formula; space group; method; result
orthorhombic F₅Na₂Zn; Immm, No. 71; DFT-r2SCAN; "width of hyperbolic range 0.78 eV; mean interband ε2 from 800 to 2500 nm 1.9"
trigonal O₁₅Sr₅Ta₄; P-3c1, No. 165; DFT-r2SCAN; hydrostatic bulk modulus 135 GPa
rhombohedral CoGa₄Ni₂Sc; R-3m, No. 166; DFT-r2SCAN; "absorption of a small sphere in water (400 to 700 nm) 18 μm²/μm³; absorption of a small sphere in water (700 to 1350 nm) 6.4 μm²/μm³"
Hf6RuAl2; P-62m; DFT-r2SCAN; mean interband ε2 from 800 to 2500 nm 34